Calculations on gaseous SeF5 (name: selenium pentafluoride) with binary-encounter-Bethe (BEB) theory on Hartree-Fock orbitals with an ωB97M-V threshold (remark: not checked against measurements) yield a total cross section for ionization by electron impact at 15 eV of 0.0678 Å², a total cross section for ionization by electron impact at 20 eV of 0.354 Å², a total cross section for ionization by electron impact at 30 eV of 2.38 Å², a total cross section for ionization by electron impact at 50 eV of 5.07 Å², a total cross section for ionization by electron impact at 70 eV of 6.36 Å² and a total cross section for ionization by electron impact at 100 eV of 7.08 Å².